{"formula": "BaP3", "sg": "C2/m", "case": "Sn substituting for P (3-fold site), 1 in 24", "xc": "MS-B86bl", "remark": "doubtful: the moment doesn't fit the electron count, so bands are partly filled on this k-mesh", "net spin moment of the cell [μB]": 0.783, "largest spin moment on one atom [μB]": 0.105}
{"formula": "orthorhombic BaTiO3", "case": "Mo substituting for Ti (Mo(Ti)), on 1 of 8 sublattice sites", "xc": "Hartree-Fock", "net spin moment of the cell [μB]": 2, "largest spin moment on one atom [μB]": 1.383}
{"formula": "tetragonal ordered In0.75Al0.25P", "sg": "I-42m, tetragonal", "case": "neutral Al vacancy (V(Al)), 32-site supercell", "xc": "PBEsol", "remark": "doubtful", "net spin moment of the cell [μB]": 0.170, "largest spin moment on one atom [μB]": 0.014}
{"formula": "α-Zn3V2O8", "case": "H substituting for O (H(O)) (4-fold site), on 1 of 16 sublattice sites", "xc": "LDA", "net spin moment of the cell [μB]": 1, "largest spin moment on one atom [μB]": 0.579}
{"formula": "rhombohedral RbCrC2O6", "sg": "R-3, rhombohedral", "case": "B substituting for C (B(C)), on 1 of 8 sublattice sites", "xc": "PBEsol", "net spin moment of the cell [μB]": 11, "largest spin moment on one atom [μB]": 2.520}
{"formula": "tetragonal ordered Ga0.75Al0.25N", "sg": "I-42m, tetragonal", "case": "neutral N vacancy (V(N)), 32-site supercell", "xc": "PBEsol", "remark": "doubtful", "net spin moment of the cell [μB]": 0.086, "largest spin moment on one atom [μB]": 0.006}
{"formula": "orthorhombic ordered Cs0.5Rb0.5Li2Sb", "sg": "Pmm2, orthorhombic", "case": "neutral Rb vacancy (V(Rb)), 32-site supercell", "xc": "r2SCAN+D3(BJ)-ATM", "remark": "doubtful", "net spin moment of the cell [μB]": 0.500, "largest spin moment on one atom [μB]": 0.046}
{"formula": "monoclinic Mg3Cd3S5Te", "sg": "Cm, monoclinic", "case": "As substituting for S (As(S)) (site 3 of 5), on 1 of 15 sublattice sites", "xc": "M06-SX", "remark": "doubtful", "net spin moment of the cell [μB]": 1}
{"formula": "trigonal ordered In0.25Al0.75As0.125Sb0.875", "sg": "P3m1, trigonal", "case": "Pb substituting for In (Pb(In)) (next to 3 As and 1 Sb), on 1 of 6 sublattice sites", "xc": "PBEsol", "remark": "doubtful", "net spin moment of the cell [μB]": 0.167, "largest spin moment on one atom [μB]": 0.016}
{"formula": "tetragonal Bi2O2Se", "sg": "I4/mmm, tetragonal", "case": "Gd substituting for Bi (Gd(Bi)), on 1 of 10 sublattice sites", "xc": "optPBE-vdW", "net spin moment of the cell [μB]": 7, "largest spin moment on one atom [μB]": 6.760}
{"formula": "monoclinic Rb2AcYSe4", "sg": "P2/m, monoclinic", "case": "As substituting for Se (As(Se)) (next to 2 Ac, 3 Rb and 1 Y), on 1 of 16 sublattice sites", "xc": "PBEsol", "net spin moment of the cell [μB]": 0.999, "largest spin moment on one atom [μB]": 0.293}
{"formula": "trigonal CoPtF6", "sg": "P-31c, trigonal", "case": "neutral Co vacancy (V(Co)), 48-site supercell", "xc": "PBEsol", "net spin moment of the cell [μB]": 17, "largest spin moment on one atom [μB]": 2.737}
{"formula": "2H-AgAlO2", "case": "Li substituting for Al (Li(Al)), on 1 of 8 sublattice sites", "xc": "r²SCAN", "net spin moment of the cell [μB]": 2, "largest spin moment on one atom [μB]": 0.159}
{"formula": "cubic AlN", "sg": "F-43m, cubic", "case": "Li substituting for Al (Li(Al)), on 1 of 27 sublattice sites", "xc": "r2SCAN+rVV10", "net spin moment of the cell [μB]": 2, "largest spin moment on one atom [μB]": 0.322}
{"formula": "CaMgAsO4F", "sg": "C2/c", "case": "Ge substituting for As, 1 in 4", "xc": "PBEsol+SOC", "net spin moment of the cell [μB]": 1, "largest spin moment on one atom [μB]": 0.385, "largest orbital moment on one atom, in size [μB]": 0.004}
{"formula": "monoclinic InVO4", "sg": "C2/m, monoclinic", "case": "Au substituting for In (Au(In)) (site 1 of 2), on 1 of 4 sublattice sites", "xc": "r2SCAN+D3(BJ)", "net spin moment of the cell [μB]": 2, "largest spin moment on one atom [μB]": 0.909}
{"formula": "CrRhPt14", "sg": "P4/mmm", "case": "neutral Pt vacancy (site 3 of 5), 32-atom cell", "xc": "PBEsol", "remark": "doubtful", "net spin moment of the cell [μB]": 3.642}
{"formula": "L12 CrPt3", "sg": "Pm-3m", "case": "Co substituting for Cr, 1 in 8", "xc": "PBEsol", "remark": "doubtful", "net spin moment of the cell [μB]": 20.91}
{"formula": "trigonal ordered AlP0.5As0.5", "sg": "P3m1, trigonal", "case": "Sn substituting for Al (Sn(Al)) (site 5 of 8), on 1 of 32 sublattice sites", "xc": "TM", "remark": "doubtful: the moment doesn't fit the electron count, so bands are partly filled on this k-mesh", "net spin moment of the cell [μB]": 0.556, "largest spin moment on one atom [μB]": 0.087}
{"formula": "triclinic SiSTe", "sg": "P-1, triclinic", "case": "Sb substituting for Si (Sb(Si)), on 1 of 12 sublattice sites", "xc": "vdW-DF-cx", "remark": "doubtful", "net spin moment of the cell [μB]": 0.056, "largest spin moment on one atom [μB]": 0.015}
{"formula": "orthorhombic Fe6PdNi5", "sg": "Cmmm, orthorhombic", "case": "neutral O interstitial (O(i)), 36-site supercell", "xc": "r²SCAN", "remark": "doubtful", "net spin moment of the cell [μB]": 63.7}
{"formula": "trigonal RbHgGaF6", "sg": "P312, trigonal", "case": "neutral F self-interstitial (F(i)), 27-site supercell", "xc": "r²SCAN", "net spin moment of the cell [μB]": 1, "largest spin moment on one atom [μB]": 0.304}
{"formula": "rhombohedral SrTiO3", "sg": "R-3c, rhombohedral", "case": "neutral Ti vacancy (V(Ti)), 40-site supercell", "xc": "r2SCAN-L", "remark": "doubtful: the moment doesn't fit the electron count, so bands are partly filled on this k-mesh", "net spin moment of the cell [μB]": 3.333, "largest spin moment on one atom [μB]": 0.375}
{"formula": "ilmenite-type ZnTiO3", "sg": "R-3", "case": "Ga substituting for Zn, 1 in 8", "xc": "PBEsol", "net spin moment of the cell [μB]": 1, "largest spin moment on one atom [μB]": 0.099}
{"formula": "Zn7S3Se4", "sg": "R3m", "case": "Bi substituting for Se (site 2 of 4), 1 in 12", "xc": "PBEsol", "remark": "doubtful: the moment doesn't fit the electron count, so bands are partly filled on this k-mesh", "net spin moment of the cell [μB]": 0.556, "largest spin moment on one atom [μB]": 0.110}
{"formula": "CuGeO3", "case": "neutral Ge vacancy (V(Ge)) in a sheet, 30-site supercell", "xc": "GAM", "remark": "not the ground state", "net spin moment of the cell [μB]": 2, "largest spin moment on one atom [μB]": 0.477}
{"formula": "BaPbI", "case": "neutral Pb vacancy (V(Pb)) in a sheet, 24-site supercell", "xc": "r²SCAN", "remark": "doubtful", "net spin moment of the cell [μB]": 0.500, "largest spin moment on one atom [μB]": 0.019}
{"formula": "WSe2", "case": "Sc substituting for W (Sc(W)) in a sheet, 14.3% Sc substitution", "xc": "HSE06", "remark": "doubtful", "net spin moment of the cell [μB]": 0.500}
{"formula": "Hg4Zn2Se3Te3", "sg": "Pm", "case": "Au substituting for Hg (site 4 of 4), 1 in 8", "xc": "LDA", "remark": "doubtful", "net spin moment of the cell [μB]": 0.210, "largest spin moment on one atom [μB]": 0.028}
{"formula": "monoclinic Rb2K2RhO4", "sg": "C2/m, monoclinic", "case": "Cr substituting for Rh (Cr(Rh)), on 1 of 4 sublattice sites", "xc": "r²SCAN", "net spin moment of the cell [μB]": 9.03, "largest spin moment on one atom [μB]": 1.456}
{"formula": "KMg4Bi3", "sg": "P4/mmm", "case": "neutral Bi vacancy (4-fold site), 32-atom cell", "xc": "PBEsol", "net spin moment of the cell [μB]": 1, "largest spin moment on one atom [μB]": 0.067}
{"formula": "tetragonal LaVO4", "sg": "I41/a, tetragonal", "case": "Cl substituting for O (Cl(O)), 12.5% Cl substitution", "xc": "r²SCAN", "net spin moment of the cell [μB]": 1, "largest spin moment on one atom [μB]": 0.758}